DFT results

orthorhombic Fe8Si2B3 (Pmmn, no. 59) was studied in r²SCAN, where its Drude plasma frequency equals 2.71 eV, its rms band velocity at the Fermi level equals 2.48 ×10⁵ m/s, its ρ0λ product equals 20.1 ×10⁻¹⁶ Ω m², its lowest plasma frequency ωp equals 2.48 eV, its plasma frequency along the direction where it is highest equals 2.99 eV and its ρ × λ (best axis) equals 13.9 ×10⁻¹⁶ Ω m².
Within r²SCAN, DyMn2Si2 (I4/mmm) is found to have an average interband contribution to Im(ε) in the 800–2500 nm range of 27.